First-principles data

transition-state theory on optB88-vdW//r2SCAN+rVV10 run on clean W(110), reaction Mo(PhEt)2 → C16H19Mo* + H* (by C-H scission; Mo(PhEt)2 = bis(ethylbenzene)molybdenum) at a full inhibitor layer of bis(dimethylamino)dimethylsilane (bound by SiMe2(NMe2)2 → SiC4H12N* + C2H6N*; 1.3 per nm²), less one molecule per cell,, in-plane cell area 1.48 nm², pressure of the gas 10 Pa (remark: not checked against measurements; with estimated vibrations) finished: log10 of the reverse rate constant in s⁻¹ (250 °C) = 3.6